First-principles data

* Ba-Pt-Zn compound BaPtZn [P6_3/mmc], neutral Zn-on-Pt antisite defect, 36-atom host supercell: DFT (r2SCAN) density of states within about 0.4 eV of the Fermi energy 0.461 states/eV per atom
* Zr2NbPt9 [P4/mmm], Fe substituting for Pt (site 2 of 4), 1 in 18: hybrid DFT (HSE06) (remark: doubtful: the average over energy may be far from the value at the Fermi level itself, and can even change the other way) density of states within about 0.4 eV of the Fermi energy 0.270 states/eV per atom
* Cd6S5Se [Pmmm], As at the S position (site 3 of 3), 1 of 20 replaced: DFT (PBEsol) density of states within about 0.4 eV of the Fermi energy 0.253 states/eV per atom
* Ti6HfSiC4 [P-6m2], Zr at the Ti position (site 2 of 3), 1 of 24 replaced: DFT (PBEsol) density of states within about 0.4 eV of the Fermi energy 0.449 states/eV per atom
* Sc-V-Ru compound Sc3VRu4 [P4/mmm], Zr at the Sc position (14-fold site), 1 of 12 replaced: r²SCAN+SOC (remark: doubtful) density of states within about 0.4 eV of the Fermi energy 0.509 states/eV per atom
* Ir-Co-Ni compound IrCo14Ni [P4/mmm], neutral Ir-on-Co antisite defect (site 2 of 5), 32-atom host supercell: DFT (PBEsol) density of states within about 0.4 eV of the Fermi energy 1.307 states/eV per atom, spin polarization around the Fermi energy -36.00 %, total spin moment per cell 44.56 Bohr magnetons, highest spin magnetic moment among all atomic sites 1.719 Bohr magnetons
* Nb-Co-Ir compound Nb2Co3Ir3 [Fmmm]: BEEF-vdW density of states within about 0.4 eV of the Fermi energy 0.816 states/eV per atom, mixing enthalpy with respect to Pm-3m NbIr3 and Pm-3m NbCo3 9.829 meV/atom
* Au-Cu-Sn compound AuCu5Sn6 [R-3]: vdW-DF-cx density of states within about 0.4 eV of the Fermi energy 0.341 states/eV per atom
* La-Pd-Ni compound LaPd8Ni4 [I4/mmm], neutral Ni monovacancy, 26-atom host supercell: DFT (PBEsol) (remark: doubtful: it relaxed to a cell whose proportions differ from the given one's by over 8%) density of states within about 0.4 eV of the Fermi energy 1.312 states/eV per atom, spin polarization around the Fermi energy -36.66 %, total spin moment per cell 7.21 Bohr magnetons, highest spin magnetic moment among all atomic sites 0.747 Bohr magnetons
* Ge3Si11C2 [P1], N substituting for C (next to 4 Si), 1 in 4: hybrid DFT (HSE06) density of states within about 0.4 eV of the Fermi energy 0.107 states/eV per atom
* rhodium iridium germanide Rh3IrGe4 [Pm], neutral C interstitial, 32-atom host supercell: hybrid DFT (HSE06) density of states within about 0.4 eV of the Fermi energy 0.182 states/eV per atom
* Mg-Cu-Pt-Ga compound Mg4CuPt23Ga4 [I4/mmm]: hybrid DFT (HSE06) density of states within about 0.4 eV of the Fermi energy 0.513 states/eV per atom
* Ni4ZnO5 [C2/m], neutral Zn-on-Ni antisite (site 1 of 2), 30-atom cell: DFT (PBEsol) (remark: not the ground state; doubtful: the moment doesn't fit the electron count, so bands are partly filled on this k-mesh) density of states within about 0.4 eV of the Fermi energy 0.483 states/eV per atom, spin polarization around the Fermi energy -15.58 %, total spin moment per cell 19.52 Bohr magnetons, highest spin magnetic moment among all atomic sites 1.477 Bohr magnetons
* Pt-Cu-In compound Pt2CuIn4 [R-3m], Pd at the Pt position, 1 of 8 replaced: DFT (r2SCAN) density of states within about 0.4 eV of the Fermi energy 0.423 states/eV per atom
* strontium copper indium germanide Sr2Cu3InGe4 [P-4m2]: DFT (LDA) density of states within about 0.4 eV of the Fermi energy 0.320 states/eV per atom
* W-Mo compound W4Mo5 [I4/mmm], Cr at the W position, 1 of 12 replaced: v2-sregTM density of states within about 0.4 eV of the Fermi energy 0.599 states/eV per atom
* Zn4Pt4Rh3IrSc4 [P-43m]: DFT (PBEsol) density of states within about 0.4 eV of the Fermi energy 0.409 states/eV per atom, mixing enthalpy with respect to F-43m ScRhPtZn and F-43m ScIrPtZn -0.218 meV/atom
* full-Heusler SnNi2Ti, Sb at the Sn position, 1 of 8 replaced: DFT (PBEsol) density of states within about 0.4 eV of the Fermi energy 0.636 states/eV per atom
* La6BiSe5 [C2/m], S substituting for Se (site 1 of 3), 1 in 15: hybrid DFT (HSE06) density of states within about 0.4 eV of the Fermi energy 0.440 states/eV per atom
* Sc-Rh-Zn compound Sc3Rh4Zn [R-3m], Hf at the Sc position (14-fold site), 1 of 12 replaced: TASK density of states within about 0.4 eV of the Fermi energy 0.264 states/eV per atom
* Nb5Ge3 [P63/mcm], neutral O interstitial, 32-atom cell: DFT (PBEsol) density of states within about 0.4 eV of the Fermi energy 0.610 states/eV per atom
* yttrium hafnium nitride Y2Hf2N3 [C2/m], neutral N monovacancy (next to 3 Hf and 3 Y), 35-atom host supercell: HISS density of states within about 0.4 eV of the Fermi energy 0.314 states/eV per atom
* Pt-Ni-Cu compound PtNi2Cu5 [Pbam], Ag at the Pt position, 1 of 4 replaced: MS-PBEl density of states within about 0.4 eV of the Fermi energy 0.772 states/eV per atom
* Ba-Rh-Cu compound BaRhCu2 [R3m]: SG4 (remark: doubtful: the average over energy may be far from the value at the Fermi level itself, and can even change the other way) density of states within about 0.4 eV of the Fermi energy 0.585 states/eV per atom